{"compound": "ScPdSb(110) covered by Na2S(110)", "method": "r2SCAN+rVV10", "work of separation [J/m²]": 1.37, "shortest distance across [Å]": 2.51, "interface dipole [eV]": -1.34}
{"compound": "In4Se3(010) covered by VN(100)", "method": "r2SCAN+rVV10", "remark": "this method failed a lab check: work of separation", "work of separation [J/m²]": 0.45}
{"compound": "Nb2O5(100) covered by Hf2S(0001)", "method": "r2SCAN+rVV10", "remark": "this method failed a lab check: work of separation", "work of separation [J/m²]": 4.90}
{"compound": "HfSe2(0001) covered by BaAgSb(0001)", "method": "r2SCAN+rVV10", "work of separation [J/m²]": 0.65, "shortest distance across [Å]": 3.18, "interface dipole [eV]": -3.26}
{"compound": "Pb(111)/C40-type TaSi2(10−11) interface", "method": "r2SCAN+rVV10", "work of separation [J/m²]": 1.43, "work of adhesion (at most twice the metal's surface energy) [J/m²]": 0.93, "contact angle [degrees]": 0, "spacing [Å]": 1.92}
{"compound": "C2/m BaBiO3(111) on P-4m2 InGaSb2(112) [zincblende (110)]", "method": "r2SCAN+rVV10", "work of separation [J/m²]": 1.47, "shortest distance across [Å]": 1.83, "interface dipole [eV]": -0.53}
{"compound": "ErMg(100) covered by ZrN(100)", "method": "r2SCAN+rVV10", "work of separation [J/m²]": 2.14, "shortest distance across [Å]": 2.35, "contact potential [eV]": -0.90}
{"compound": "Au(001) on TiSi2(111) (C54 structure)", "method": "r2SCAN+rVV10", "work of separation [J/m²]": 2.44, "work of adhesion (at most twice the metal's surface energy) [J/m²]": 2.44, "contact angle [degrees]": 41, "spacing [Å]": 1.13}
{"compound": "InGaAs2(112) [zincblende (110)] covered by rhombohedral CuAlO2(01-12)", "method": "r2SCAN+rVV10", "work of separation [J/m²]": 0.83, "shortest distance across [Å]": 2.15, "interface dipole [eV]": -0.39}
{"compound": "InSe(0001) (P-6m2) covered by Bi2Se3(0001)", "method": "r2SCAN+rVV10", "work of separation [J/m²]": 0.27, "shortest distance across [Å]": 3.75, "interface dipole [eV]": -0.03}
{"compound": "Pb(111)/fluorite-type CaF2(111) interface", "method": "r2SCAN+rVV10", "remark": "this method failed a lab check: a work of adhesion's change between two substrates", "work of separation [J/m²]": 0.28, "work of adhesion (at most twice the metal's surface energy) [J/m²]": 0.28, "contact angle [degrees]": 113}
{"compound": "Cs2S(100) covered by YPt2(100)", "method": "r2SCAN+rVV10", "remark": "this method failed a lab check: work of separation", "work of separation [J/m²]": 1.00}
{"compound": "P6422 TaSi2(0001) on Fm-3m VN(100)", "method": "r2SCAN+rVV10", "work of separation [J/m²]": 2.42, "shortest distance across [Å]": 2.14, "contact potential [eV]": 0.62}
{"compound": "Pm-3m NbRh3(100) on Im-3m Cs(100)", "method": "r2SCAN+rVV10", "work of separation [J/m²]": 1.33, "shortest distance across [Å]": 3.05, "contact potential [eV]": 2.66}
{"compound": "I-42d ZnGeP2(100) on Pna21 CdP2(100)", "method": "r2SCAN+rVV10", "work of separation [J/m²]": 1.11, "shortest distance across [Å]": 2.29, "interface dipole [eV]": 0.03}
{"compound": "P63/mmc GaSe(0001) on Cmce P(010)", "method": "r2SCAN+rVV10", "work of separation [J/m²]": 0.29, "shortest distance across [Å]": 3.55, "interface dipole [eV]": -0.11}
{"compound": "ScN(100) covered by TbNiSb(100)", "method": "r2SCAN+rVV10", "work of separation [J/m²]": 1.31, "shortest distance across [Å]": 1.86, "interface dipole [eV]": 0.29}
{"compound": "Mo(110)/antifluorite-type Li2O(111) interface", "method": "r2SCAN+rVV10", "remark": "this method failed a lab check: a work of adhesion's change between two substrates", "work of separation [J/m²]": 0.61, "work of adhesion (at most twice the metal's surface energy) [J/m²]": 0.61, "contact angle [degrees]": 145}
{"compound": "Cu(001) on WB(112) (α-MoB structure)", "method": "r2SCAN+rVV10", "work of separation [J/m²]": 3.64, "work of adhesion (at most twice the metal's surface energy) [J/m²]": 3.64, "contact angle [degrees]": 37, "spacing [Å]": 1.61}
{"compound": "P4/mmm MnPt(110) on P63mc CdS(10-10)", "method": "r2SCAN+rVV10", "remark": "this method failed a lab check: work of separation", "work of separation [J/m²]": 1.44}
{"compound": "NbRuSb(110) covered by Mg2Ge(110)", "method": "r2SCAN+rVV10", "work of separation [J/m²]": 2.53, "shortest distance across [Å]": 2.67, "interface dipole [eV]": -0.34}
{"compound": "Co2MnAl(110) covered by Mo(110)", "method": "r2SCAN+rVV10", "work of separation [J/m²]": 5.05, "shortest distance across [Å]": 2.45, "contact potential [eV]": -0.30}
{"compound": "SrSn2As2(0001) covered by PrHg(110)", "method": "r2SCAN+rVV10", "work of separation [J/m²]": 1.09, "shortest distance across [Å]": 2.85, "contact potential [eV]": -0.52}
{"compound": "Fm-3m CaF2(111) on P42/mnm TiO2(110)", "method": "r2SCAN+rVV10", "work of separation [J/m²]": 0.96, "shortest distance across [Å]": 1.94, "interface dipole [eV]": -0.57}